When HgCu3Au4 [#139] is calculated with PBEsol (remark: doubtful), the mean density of states in a window of roughly ±0.2 eV centred on EF is 0.337 states/eV per atom.

We ran LDA on Pt5Co [#123] and found that its mean density of states in a window of roughly ±0.2 eV centred on EF is 1.487 states/eV per atom, its spin polarization near EF is -6.15 %, its highest spin moment of any atom is 1.851 μB and its orbital magnetic moment μL of the most magnetic species is 0.060 μB.

When InBAs2 [#160] is calculated with BEEF-vdW, the mean density of states in a window of roughly ±0.2 eV centred on EF is 0.082 states/eV per atom.

When Sc2AuIn3 [P3m1] is calculated with LDA, the mean density of states in a window of roughly ±0.2 eV centred on EF is 0.288 states/eV per atom.

We ran PBEsol on PtRh2In6 [#164] (on the lattice of Mg6Rh2Pt) and found that its mean density of states in a window of roughly ±0.2 eV centred on EF is 0.381 states/eV per atom.

We ran r2SCAN on RuTa2 [#164] and found that its mean density of states in a window of roughly ±0.2 eV centred on EF is 0.349 states/eV per atom.

When ZrIr2Au [P4/mmm] is calculated with PBEsol, the mean density of states in a window of roughly ±0.2 eV centred on EF is 0.738 states/eV per atom, the mean carrier speed at the Fermi energy is 3.443 10⁵ m/s, the isotropic shear modulus μ (Hill approximation) is 123.8 GPa, the Young's modulus E in the Hill approximation is 319.8 GPa, the single-crystal elastic constant C11 is 377.9 GPa and the single-crystal elastic constant C12 is 185.2 GPa.

When Mn3Co4Ge [P4/mmm] is calculated with r2SCAN, the mean density of states in a window of roughly ±0.2 eV centred on EF is 0.621 states/eV per atom, the spin polarization near EF is 57.13 % and the highest spin moment of any atom is 3.331 μB.